| compound | symmetry | theory | Voigt–Reuss–Hill shear modulus [GPa] | VRH Young's modulus [GPa] | elastic stiffness constant C<sub>11</sub> [GPa] | elastic stiffness constant C<sub>12</sub> [GPa] | elastic stiffness constant C<sub>13</sub> [GPa] | elastic stiffness constant C<sub>33</sub> [GPa] |
|---|---|---|---|---|---|---|---|---|
| Ru<sub>3</sub>Ir<sub>2</sub>Co | P-3m1, No. 164 | SevenNet-l3i5 (machine-learned potential) | 90.92 | 241.4 | 429.6 | 207.9 | 123.1 | 361.6 |